titanium ruthenium oxide TiRuO4 (Cmmm, orthorhombic), (010) slab, 6.7 Å thick film
functional: SevenNet-0 (machine-learned potential)
specific surface energy: 0.5 J/m2

rutile HfO2 (P42/mnm), (001) surface, 4.8 Å film
functional: MACE-MPA-0 (machine-learned potential)
specific surface energy: 2.2 J/m2

potassium lanthanum titanium oxide KLaTi2O6 (I-42m, tetragonal), (100) slab, 5.5 Å thick film
functional: DFT-r2SCAN
specific surface energy: 0.9 J/m2

AsSbSiZn (R3m, rhombohedral), (11-20) slab, 6.1 Å thick film
functional: PET-MAD-S 1.6 (machine-learned potential)
specific surface energy: 0.7 J/m2